Calculated properties

According to r2SCAN meta-GGA, Nb3Mn8Ru (P3m1) has a V/N of 14 A^3/atom.

At the r2SCAN meta-GGA level, Ta6Cr5Fe (Immm) shows a formation energy from the elements of 0.1 eV atom⁻¹.